* Si(110), with one H on each top Si atom, etch step (*Si)(*SiH)2SiF + HF(g) + HF(g) → (*SiH)2SiF2 + *SiH + HF(g) (HF breaking the Si-Si back bond, with a second HF as the proton's relay), 1.25 nm² cell: transition-state theory on HSE06-D3(BJ)//r2SCAN+rVV10 (remark: r2SCAN+rVV10 missed its lab check on barriers) log10 of the rate constant in s⁻¹ for passage from the adsorbed state through the TS at 25 °C -19.3, log10 of the rate constant in s⁻¹ for passage from the adsorbed state through the TS at 250 °C -5.5, log10 of the rate constant in s⁻¹ for passage from the adsorbed state through the TS at 600 °C 1.8
* amorphous SiO$_2$ with an areal fluorine density of 4.1 atoms/nm², etch step (*O)2SiF2 + HF(g) + H2O(g) → (*O)SiF3 + *OH + H2O(g) (HF breaking the Si-O back bond, with H2O as the proton's relay), central Si with r(Si–F) = 1.56, 1.58 Å and r(Si–O) = 1.60, 1.61 Å before reaction, scissile bond 1.61 Å, A$_{cell}$ = 1.45 nm²: transition-state theory on rev-vdW-DF2//r2SCAN+rVV10 (remark: r2SCAN+rVV10 missed its lab check on barriers; one patch of a glass that a learned potential made; one site of one small amorphous model; the products lie above the transition state; the surface is metastable, as it has a lower form) log10 of the rate constant in s⁻¹ for passage from the adsorbed state through the TS at 25 °C 4.7, log10 of the rate constant in s⁻¹ for passage from the adsorbed state through the TS at 250 °C 7.2, log10 of the rate constant in s⁻¹ for passage from the adsorbed state through the TS at 600 °C 8.5
* Si(001) surface with a 2×1 surface unit cell and H termination, reaction BCl3(g) + H* → BCl2* + HCl(g) (exchange with a surface group; the two bonds swap partners) at a surface Ge atom next to Si, cell cross-section 2.36 nm² parallel to the surface: transition-state theory on ωB97M-V//r2SCAN+rVV10 (remark: not checked against measurements) common logarithm of the rate constant in s⁻¹ for the adsorbed reactant to cross the barrier at 800 °C 4.9